Computed values

Compound, Space group, Case, Theory, Remark, Result, expt.
Ru3NiGeSi3, Pm, -, PBEsol, -, atomic volume 13 Å³ per atom, -
ordered AlSe0.5S0.5, -, "2D sheet, constrained to the Ga2SeS lattice", r²SCAN, -, E_vac − E_CBM 3.8 eV, -
Pb2ZrSnO6, P4/mmm, -, r²SCAN, -, calculated smallest direct gap 2.909 eV, -
InGa2P3, P3m1, -, PET-OMat-S (machine-learned potential), -, formation energy per atom -0.3 eV/atom, -
Si4C3Ge, P63mc, -, PET-OMat-S (machine-learned potential), -, atomic volume 13 Å³ per atom, -
MgHfO3, P4mm, constrained to the MgTiO3 lattice, r²SCAN, -, mean nearest-neighbour distance 1.967 Å; mean Hf-site bond distance (CN = 5) 1.965 Å, -
CrFe2Al, Fm-3m, -, r²SCAN, -, magnetic moment 1.1 μB/atom, "saturation moment per atom 0.417 μB (L21, 4.2 K)"
KAlMo2O8, P-3m1, "(0001) plane strained biaxially by +2.4%, remaining dimensions unchanged", LDA, -, calculated smallest direct gap 3.770 eV, -
antifluorite K2Te, -, -, GW (G₀W₀@LDA), -, calculated smallest direct gap 3.590 eV, -
LaSc2S4I, P4/mmm, uniaxial [100] strain of -2%, PBEsol, without LO-TO splitting, top zone-centre optical mode 333 cm^-1, -
Mn2Co4GaSn, R-3m, -, PBE, doubtful: it includes the strain energy of another functional's geometry, formation energy per atom -0.2 eV/atom, -
BaSnGe3O9, P-6c2, -, WC, -, electron effective mass 0.39 mₑ, -